[r2SCAN+rVV10] a-Si3N4 slab terminated by NH2 (4.3 nm⁻²) and NH (4.3 nm⁻²), reaction N-H* + Ru(dmpd)2 → N-Ru(dmpd)* + Hdmpd (Ru(dmpd)2 = bis(2,4-dimethylpentadienyl)ruthenium), supercell area of 1.16 nm² (remark: its edge-sharing tetrahedra may be unusually reactive; one patch of a glass that a learned potential made; the slab has a lower form): d_Ru-N (new bond, product state) = 1.92 Å